Simulation summary

1. Y₂Pd₃Al₅ (Ibam): DFT-r2SCAN formation energy from the elements -0.8 eV atom⁻¹
2. TaSiAs (P4/nmm): DFT-r2SCAN surface energy for the energetically favored orientation and termination 0.93 J/m², work function ϕ of the energetically favoured termination of the easiest-to-form crystal face 5.21 eV
3. Ga2V4O9 (C2/c): r²SCAN+U average volume per atom 10 Å3/atom
4. SmZrF₇ (P2₁): G0W0 from r²SCAN (remark: 4f levels left out) minimum direct band gap Eg (G0W0 on r2SCAN) 11.03 eV, lowest direct bandgap relative to the fundamental bandgap (one-shot GW from r2SCAN) 0.04 eV